DFT results

RPBE//rev-vdW-DF2 gives the reaction Ru(acac)3* → Ru(CH3C(O)CC(CH3)O)(acac)2* + H* on Al-terminated RuAl(100) precovered with 14.9 Al per nm² (1.61 nm² cell, acac: acetylacetonate) (remark: the barrier may be far too high, as the path may not begin at the reactant's lowest pose; the layer is metastable; the barrier may be too low, as DFT didn't follow the whole path; it binds differently on the clean surface) an energy of the transition state less that on the clean surface, both relative to the gas of -1.43 eV.
RPBE//rev-vdW-DF2 predicts that the reaction CH3OH* → CH2OH* + H* on Ir(111) precovered with 1.9 hfac per nm² (1.61 nm² cell, hfac: hexafluoroacetylacetonate) (remark: the clean surface's cell may differ in width) has an energy of the transition state less that on the clean surface, both relative to the gas of 0.53 eV.